First-principles data

| Crystal | Space group | System | Theory | ¹³C isotropic hyperfine parameter a_iso [MHz] | Dipolar ¹³C hyperfine coupling constant T (A∥ = a_iso + 2T) [MHz] | Integrated spin magnetization in the atom's Voronoi volume [electrons] |
|---|---|---|---|---|---|---|
| 4H-SiC | P63mc | Rh on Si's site, 4H polytype, charge -2, spin 3/2, on the hexagonal site of Si, about C3v symmetry, nucleus: C with 3 Si at 1.82 Å and 1 Rh at 2.07 Å, 2.07 Å from the atom with the most spin, mean of 3 alike | PBEsol on HSE06 geometries | 2.24 | 4.39 | 0.201 |